DFT results

Q: What does RPBE give for an individual Co adatom on Rh(111) in the presence of 0.25 ML of coadsorbed Cl (remark: not checked against measurements; the added element's arrangement is assumed)?
A: The lowest hopping diffusion barrier is 0.459 eV.

Q: What does r2SCAN+rVV10 give for an individual Pt adatom on Ru(0001) at +3% (tensile) in-plane biaxial strain (remark: not checked against measurements)?
A: The lowest hopping diffusion barrier is 0.514 eV.

Q: What does DFT-PBEsol give for an isolated In adatom on Mo(100) (remark: the same calculation in r2SCAN+rVV10 missed its lab check on barriers)?
A: The lowest hopping diffusion barrier is 0.898 eV and the activation energy for adatom exchange with a surface atom is 1.265 eV.

Task: estimate the r2SCAN+rVV10 result for a single Co adatom on Al(111) under 3% of biaxial tension (remark: not checked against measurements; the adatom is metastable, as it's lower once it enters or rearranges the surface; it's partly embedded in the top layer).
Answer: lowest hopping diffusion barrier 0.311 eV

Q: What does DFT-PBEsol give for an isolated Re adatom on Au(111) (remark: the same calculation in r2SCAN+rVV10 missed its lab check on barriers)?
A: The lowest hopping diffusion barrier is 0.108 eV and the activation energy for adatom exchange with a surface atom is 0.480 eV.

Q: What does rev-vdW-DF2 give for an isolated Ni atom on a single WS2 layer (remark: the same calculation in r2SCAN+rVV10 missed its lab check on barriers)?
A: The lowest hopping diffusion barrier is 0.885 eV.